Simulation summary

Within r2SCAN, ZnHgSe$_{2}$ (No. 8) (remark: doubtful: it includes the strain energy of another functional's geometry) is found to have a ΔE relative to the Cm ordered structure (58% unlike pairs) of 20.34 meV atom⁻¹.
Within revTPSS, Zn3Hg5Se4Te4 (P3m1) (Cm order with 50% unlike pairs) (remark: doubtful: it includes the strain energy of another functional's geometry) is found to have a ΔE relative to the Cm ordered structure (58% unlike pairs) of -5.828 meV atom⁻¹.
Within LDA, Al$_{2}$Ga$_{2}$BAs$_{5}$ (No. 1) (P1 configuration, 63% heteroatomic pairs) (remark: doubtful: it includes the strain energy of another functional's geometry) is found to have a ΔE relative to the Cm ordered structure (58% unlike pairs) of 0.894 meV atom⁻¹.
NaLi3PtO4 (P1) (Cm order with 54% unlike pairs) was studied in WC (remark: doubtful: it includes the strain energy of another functional's geometry), where its ΔE relative to the Cm ordered structure (58% unlike pairs) equals 50.40 meV atom⁻¹.